MgCdIn$_{4}$O$_{8}$ (R3m, rhombohedral), V$_{\mathrm{O}}^{×}$ (next to 3 In and 1 Mg), 28-atom cell, from the pure elements by MACE-MPA-0 (machine-learned potential) → formation energy 4.58 eV
BaNiGe (Cmce, orthorhombic), (001) surface plane, 7.7 Å film by r2SCAN → work function 3.96 eV
Ti3Mo3Al2 (R32) by SevenNet-0 (machine-learned potential) → shear modulus (Hill average) 58.09 GPa, Young's modulus (Hill average) 156.7 GPa, elastic constant C11 249.6 GPa, elastic constant C12 134.2 GPa, elastic constant C13 137.0 GPa, elastic constant C33 241.7 GPa
Pd$_{7}$Ag$_{5}$ (Pmm2, orthorhombic), Li$_{\mathrm{Pd}}$ (site 1 of 5), 1 in 21 by r2SCAN+SOC → density of states within about 0.4 eV of the Fermi level 0.666 states/eV per atom
NpAl4 (Imma), (100) surface, 6.6 Å film by SOGGA (remark: not the ground state; doubtful: the run may have ended in a false, metastable or unconverged electronic or spin state) → net magnetic moment 0.59 μB/atom
TiClI2 (Ama2), Zr substituting for Ti, 1 in 8 by r2SCAN+rVV10 (remark: doubtful: the cells may differ in a second way, such as a distortion that only some of them made, so their differences needn't come from the stated change) → lattice constant a 6.346 Å, lattice constant b 7.064 Å, lattice constant c 11.99 Å, change in volume per atom 0.953 %
KTeOF$_{3}$ (P2$_{1}$, monoclinic) by RS-DDH → calculated widest gap near the Fermi level 8.325 eV, calculated gap between filled and empty levels 8.325 eV
Ca$_{2}$Au$_{2}$AsSb (P3m1, trigonal) by r2SCAN → density of states within about 0.2 eV of the Fermi level 0.048 states/eV per atom
Pd3Ni7 (C2/m), (110) surface, 10.4 Å film by HSE06 → calculated band gap 0.00 eV
NiAuSnBi (P3m1, trigonal) by PBEsol → volume 20.6 Å³/atom
Cs$_{2}$Te$_{3}$ (Immm, orthorhombic), Cs$_{\mathrm{i}}^{×}$, 35-atom cell, Cs-rich by SevenNet-l3i5 (machine-learned potential) → formation energy -0.26 eV
plutonium(III) iodide (Cmcm, orthorhombic), 2D slab, 1 layer by r2SCAN+D3(BJ) → ionization energy 5.57 eV
LaHfP2 (R-3m), neutral Hf-on-La antisite, 28-atom cell, from the pure elements by MS-PBEl (remark: doubtful: it includes the strain energy of another functional's geometry) → formation energy 1.79 eV
BaMnPF (P4/nmm, tetragonal), H$_{\mathrm{i}}^{×}$, 32-atom cell by PBEsol → density of states within about 0.4 eV of the Fermi level 0.563 states/eV per atom, spin polarisation near the Fermi level -53.43 %, net spin moment of the cell 9.059 μB, largest spin moment on one atom 1.501 μB
BaPdO$_{3}$ (P6$_{3}$mc, hexagonal) by r2SCAN → lattice constant a 5.719 Å, lattice constant c 5.334 Å, density 6.413 g/cm³, mean distance to the nearest neighbour 2.165 Å, mean distance from Pd to its 6 nearest neighbours 2.017 Å
NbMnCoGa (F$\bar{4}$3m, cubic) by MACE-MPA-0 (machine-learned potential) → shear modulus (Hill average) 82.66 GPa, Young's modulus (Hill average) 214.2 GPa, elastic constant C11 235.4 GPa, elastic constant C12 144.6 GPa, elastic constant C44 123.4 GPa, Poisson's ratio (Hill average) 0.296